Simulation summary

| crystal | symmetry | system | functional | remark | result | observed |
|---|---|---|---|---|---|---|
| monoclinic ordered Hf₀.₅Zr₀.₅O₂ | P2₁/c | - | HSE06@PBE | - | calculated direct gap E_g,dir 5.755 eV | - |
| orthorhombic Co₃Ni₂Y | Cmmm | - | DFT (PBEsol) | - | average distance from Co to its 6 nearest neighbors 2.384 angstrom | - |
| orthorhombic PdSi (100) surface | - | 5.6 Å thick layer | DFT (PBE) | - | density of states within about 0.2 eV of the Fermi energy 0.479 states/eV per atom | - |
| hexagonal AuScSi (112̄0) surface | P6̄m2 | 8.4 Å thick layer | DFT (PBEsol) | - | vacuum work function 4.41 eV | - |
| NbNi3 | Pmmn | Mo substituting for Nb, 1 in 8 | DFT (PBEsol) | - | substitution energy 0.82 eV | - |
| trigonal Ni₂Pd (101̄0) surface | P3̄m1 | 4.6 Å thick layer | DFT (r2SCAN) | doubtful: it includes the strain energy of another functional's geometry | γ_surf 1.96 J/m² | - |
| orthorhombic Ag₃InS₂ | Ibam | - | LAK | - | calculated E_g 0.69 eV | - |
| chalcopyrite CuInSe2 | I-42d | (110) surface, 8.3 Å film | DFT (PBEsol) | doubtful: it includes the strain energy of another functional's geometry | γ_surf 0.40 J/m² | - |
| tetragonal ordered Cs₀.₅Na₀.₅Au | P4/mmm | - | SevenNet-l3i5 (machine-learned potential) | - | E_form -0.27 eV/atom | - |
| wurtzite SZn (112̄0) surface | P6₃mc | 7.7 Å thick layer | HSE06@PBE | - | calculated E_g 3.76 eV | bulk SZn (2H, P63mc): band gap 3.91 eV (2 K, gap at Gamma) |
| trigonal HfPtSe₄ | P3̄m1 | neutral Pt_Se defect (next to 3 Hf), 24-atom supercell | optB88-vdW | - | density of states within about 0.4 eV of the Fermi energy 0.054 states/eV per atom | - |
| orthorhombic Al₂CO | Ima2 | As_O defect (site 2 of 2), substituted fraction x = 1/8 | RPBE | - | calculated HOMO-LUMO energy gap ΔE_HL 0.000 eV | - |
| trigonal Be₂CCaS (112̄0) surface | P3m1 | 3.4 Å thick layer | DFT (PBE) | - | average nearest-neighbor distance ⟨d_NN⟩ 1.898 angstrom; film thickness (nucleus to nucleus) 2.060 angstrom; shortest interatomic distance d_min 1.644 angstrom | - |
| orthorhombic ordered InAs₀.₂₅Sb₀.₇₅ | Amm2 | - | DFT (r2SCAN) | - | length of lattice vector a 4.557 angstrom; unit-cell edge length b 9.124 angstrom; lattice constant c 12.90 angstrom; mass per unit volume 5.568 g/cc; average nearest-neighbor distance ⟨d_NN⟩ 2.748 angstrom; average distance from As to its 4 nearest neighbors 2.708 angstrom | - |
| InGaSe2 | - | sheet | rSCAN | - | CBM depth below vacuum 4.30 eV | - |
| SrHfSb4 | Aem2 | Sc substituting for Hf, 1 in 4 | DFT (PBE) | - | length of lattice vector a 18.76 angstrom; unit-cell edge length b 6.176 angstrom; lattice constant c 6.024 angstrom; average distance from the impurity site to the 9 nearest atoms 3.154 angstrom; per-atom volume change ΔV/V_0 0.536 % | - |